At the r2SCAN-L level, Mg₃Ir₂Ag (P4/mmm, no. 123) shows a mean density of states in a window of roughly ±0.4 eV centred on EF of 0.373 states/eV per atom. At the LDA level, YB (P21/m) shows a mean density of states in a window of roughly ±0.4 eV centred on EF of 0.680 states/eV per atom. According to AM05, SrPd₅ (P6/mmm, no. 191) has a mean density of states in a window of roughly ±0.4 eV centred on EF of 0.843 states/eV per atom and a maximum phonon frequency at Γ (simulation cell) of 260.7 1/cm. According to r2SCAN+rVV10, NbSSe (P3m1, no. 156) has a mean density of states in a window of roughly ±0.4 eV centred on EF of 0.694 states/eV per atom. At the optB88-vdW level, CaYAu2Zn2 (C2/m) shows a mean density of states in a window of roughly ±0.4 eV centred on EF of 0.614 states/eV per atom. According to r2SCAN+rVV10, Sn2Se3Te (P-6m2) (remark: doubtful) has a mean density of states in a window of roughly ±0.4 eV centred on EF of 0.415 states/eV per atom. At the PBEsol+SOC level, BaSrRuCdO₆ (Cm, no. 8) shows a mean density of states in a window of roughly ±0.4 eV centred on EF of 0.403 states/eV per atom, a largest local spin magnetic moment μ_spin of 1.227 μB and a magnitude of the largest atomic orbital magnetic moment of 0.091 μB. According to LDA, Ba₂Rh₄Ge₂AsP (Amm2, no. 38) has a mean density of states in a window of roughly ±0.4 eV centred on EF of 0.502 states/eV per atom. At the HSE06+D3(BJ) level, ZrSnTi₂Te₈ (C2/m, no. 12) shows a mean density of states in a window of roughly ±0.4 eV centred on EF of 0.301 states/eV per atom. At the GGA-PBEsol level, Fe₆Al₃VSi₂ (Cmmm, no. 65) (-0.8% uniaxial strain along [001]) shows a mean density of states in a window of roughly ±0.4 eV centred on EF of 0.739 states/eV per atom, a strain energy per atom of 0.673 meV/atom and an applied uniaxial stress (σ > 0 for tension) of -2.458 GPa. At the mBEEF level, In₃N₂P (P3m1, no. 156) (+1% uniaxial strain along [11-20]) shows a mean density of states in a window of roughly ±0.4 eV centred on EF of 0.062 states/eV per atom. At the LDA level, Ni₅AuSn₆ (R3̄, no. 148) shows a mean density of states in a window of roughly ±0.4 eV centred on EF of 0.491 states/eV per atom. According to r²SCAN, NiMn (Pmmn, no. 59) has a mean density of states in a window of roughly ±0.4 eV centred on EF of 1.391 states/eV per atom and a maximum phonon frequency at Γ (simulation cell) of 319.4 1/cm. At the PBEsol+SOC level, VZr₂S₆ (P3̄1m, no. 162) shows a mean density of states in a window of roughly ±0.4 eV centred on EF of 0.444 states/eV per atom, a largest local spin magnetic moment μ_spin of 1.019 μB and a magnitude of the largest atomic orbital magnetic moment of 0.028 μB. At the LDA level, La₃P₂ (C2/m, no. 12) shows a mean density of states in a window of roughly ±0.4 eV centred on EF of 0.878 states/eV per atom. At the HSE03+SOC level, TiZr₅N₆ (P4/mmm, no. 123) shows a mean density of states in a window of roughly ±0.4 eV centred on EF of 0.312 states/eV per atom. According to LDA (VWN), NbNi₃ (Fmmm, no. 69) has a mean density of states in a window of roughly ±0.4 eV centred on EF of 0.522 states/eV per atom. According to vdW-DF-C09, titanium diselenide (Pbcn, no. 60) (-0.8% biaxial strain in the (001) plane) (remark: doubtful) has a mean density of states in a window of roughly ±0.4 eV centred on EF of 0.411 states/eV per atom. According to r2SCAN+SOC, Mg₄Pd₆SbAs (C2/m, no. 12) has a mean density of states in a window of roughly ±0.4 eV centred on EF of 0.332 states/eV per atom. According to WC, La₄YSi₂O₁₂ (Cm, no. 8) has a mean density of states in a window of roughly ±0.4 eV centred on EF of 0.556 states/eV per atom. At the rVV10 level, NiBiTe (P3m1, no. 156) shows a mean density of states in a window of roughly ±0.4 eV centred on EF of 0.511 states/eV per atom and a maximum phonon frequency at Γ (simulation cell) of 199.6 1/cm. At the HLE17 level, HfPdSn (Cmcm) shows a mean density of states in a window of roughly ±0.4 eV centred on EF of 0.639 states/eV per atom. According to HSE06, Sn₇C (P4̄3m, no. 215) has a mean density of states in a window of roughly ±0.4 eV centred on EF of 0.239 states/eV per atom. According to r²SCAN, Cu₃Au₂Sn (C2/m, no. 12) has a mean density of states in a window of roughly ±0.4 eV centred on EF of 0.289 states/eV per atom. At the HSE06+D3(BJ) level, Hf₄ZrS₉Te (P3m1, no. 156) shows a mean density of states in a window of roughly ±0.4 eV centred on EF of 0.149 states/eV per atom, an arithmetic mean of the Voigt and Reuss shear moduli of 31.18 GPa, a Young's modulus (Voigt–Reuss–Hill average) of 75.70 GPa, a c11 of 142.2 GPa, a c12 of 25.11 GPa and a c13 of 12.38 GPa. According to r²SCAN, Lu8Si5C (I-4) (on the lattice of Sc8Si5C) has a mean density of states in a window of roughly ±0.4 eV centred on EF of 0.303 states/eV per atom. According to GGA-PBEsol, FeIr2 (P-3m1) has a mean density of states in a window of roughly ±0.4 eV centred on EF of 1.075 states/eV per atom, a DOS spin polarization near EF of 0.24 % and a largest local spin magnetic moment μ_spin of 2.359 μB. According to r2SCAN+rVV10, Pb₂Ge₇Si₃ (P3m1, no. 156) has a mean density of states in a window of roughly ±0.4 eV centred on EF of 0.154 states/eV per atom. According to r²SCAN, Ti₃MoRu₂ (P4/mmm, no. 123) has a mean density of states in a window of roughly ±0.4 eV centred on EF of 0.652 states/eV per atom. At the GGA-PBEsol level, TiMoN2 (P-6) (on the lattice of ZrMoN2) shows a mean density of states in a window of roughly ±0.4 eV centred on EF of 0.250 states/eV per atom. At the SG4 level, Pb₄Ir₂Pt₂C₃N (Fmmm, no. 69) shows a mean density of states in a window of roughly ±0.4 eV centred on EF of 0.388 states/eV per atom. According to r2SCAN+SOC, LuWO4 (P2/c) has a mean density of states in a window of roughly ±0.4 eV centred on EF of 0.401 states/eV per atom.